Computed values

With r²SCAN, we obtain for BeB2O4 (I-4, No. 82) (NM calculation) a crystallographic density Dx of 3.25 g/cc and an atomization energy per atom of 6.58 eV atom⁻¹.
Calculations on V2OTe2 (I4/mmm, No. 139) with r²SCAN yield a crystallographic density Dx of 5.50 g/cc, an energy above the lowest-energy combination of other phases of 21 meV atom⁻¹, an atomization energy per atom of 4.59 eV atom⁻¹ and a N(EF) of 0.45 per eV per atom.
With r²SCAN, we obtain for CeLu2WO6 (R3, No. 146) a crystallographic density Dx of 9.35 g/cc, an energy above the lowest-energy combination of other phases of 289 meV atom⁻¹ and an atomization energy per atom of 6.87 eV atom⁻¹.
With r2SCAN+U+rVV10, we obtain for LiVCl3 (P63/mmc) a crystallographic density Dx of 1.89 g/cc and an energy above the lowest-energy combination of other phases of 152 meV atom⁻¹.